First-principles data

compound	case	functional	remark	thermodynamic transition level ε(+6/+5) referenced to the valence band maximum of monoclinic HfO2 [eV]
O vacancy with 2 N in place of 2 O beside it near the interface of monoclinic HfO2(001) on amorphous SiO2	0.2 Å from interface 1 in m-HfO2	HSE06	one site in one model; a metastable level; involves a charge at which two N have bonded as N2 or its anion; the defect moves or rebonds away from this site; its depth differs with its charge; this method missed its lab check	2.95